two-atom system of uncharged Ni and Cs in free space, zero of energy at infinitely separated atoms, lowest electronic state obtained by scalar-relativistic CCSD(T) (remark: not checked against measurements) => pair interaction energy at an interatomic distance of 1.8 Å 2.567 eV
Ga(CH3)3 + SiH3N(CH3)2 → Ga(N(CH3)2)(CH3)2 + SiH3CH3 (ligand exchange, gas phase) by ωB97X-D3(BJ) => Ga–C bond distance (reacting bond, first reactant) 1.97 Å, Mayer bond order (MBO) of the reactive Ga–C bond in the first reactant 1.03, atomic charge of Ga in the first reactant from Hirshfeld population analysis 0.52 e, r(Si-N) for the reacting bond of reactant 2 1.72 Å, Mayer's bond order for the reacting silicon-nitrogen bond in the second-listed reactant 1.11, Si Hirshfeld charge (reactant 2) 0.34 e